Computed values

The band of the Si-O stretch of OH bonded to Si (mixed with the bend of OH bonded to Si; motion of the slab's own bonds; 8 modes per cell) at the reacting site before the step O-H* + MoCl5 → O-MoCl4* + HCl on (101) surface of α-cristobalite SiO2 with 4.9 Q³ silanols/nm² (slab model with a cell area of 1.6 nm²) was studied in r2SCAN+rVV10 (remark: not checked against measurements), where its absolute IR intensity A per cell (E-field perpendicular to the surface) equals 620 km/mol.